| Formula | Space group | Case | Method | Result |
|---|---|---|---|---|
| GeSi3C3Sn | P1 | N substituting for C (site 6 of 6), 1 in 12 | r²SCAN | electronic DOS in a window of about ±0.4 eV centered on the Fermi energy 0.142 states/eV per atom |
| tetragonal LaScGa6 | P4/mmm, #123 | neutral Sc monovacancy (V_{Sc}), pure-element reservoirs, 32-atom supercell | PET-OMat-S (machine-learned potential) | formation energy 2.29 eV |